Calculated properties

Crystal  Symmetry  System  experiment  Method  Calculated max. energy gap near E<sub>F</sub> [eV]  Calculated ε(lowest unoccupied) − ε(highest occupied) [eV]
Zn<sub>2</sub>Si<sub>2</sub>PAs<sub>3</sub>  C2, monoclinic  -  -  LDA  1.075  1.075
chalcopyrite CuInS2  I-42d  I substituting for S, 1 in 16  undoped CuInS2 (I-42d): band gap = 1.57 eV  HSE06  0.893  0.000
Cu<sub>3</sub>Ga<sub>3</sub>Se<sub>2</sub>Te<sub>4</sub>  Cc, monoclinic  point defect V<sub>Te</sub><sup>0</sup> (site 4 of 4), 24-atom cell  -  mTASK  0.471  0.471
Pb<sub>4</sub>S<sub>2</sub>SeTe  R-3m, rhombohedral  point defect Ga<sub>Pb</sub> (next to 3 S and 3 Se), 1 in 16  -  HSE06  0.714  0.000